1. As dangling bond (back-bonded to two Ga and one In) with added F near the Al$_{2}$O$_{3}$/In$_{0.5}$Ga$_{0.5}$As(110) interface, d = 0.6 Å into In$_{0.5}$Ga$_{0.5}$As, measured from interface 1 (Al$_{2}$O$_{3}$ on the upper (110) face of In$_{0.5}$Ga$_{0.5}$As): HISS (remark: one site in one model; a lower structure may be missing; the passivant doesn't stay bonded at the defect; the defect moves or rebonds away from this site; the same calculation in HSE06 missed its lab check) thermodynamic charge transition level ε(0/-2) referenced to the In$_{0.5}$Ga$_{0.5}$As valence band maximum 0.10 eV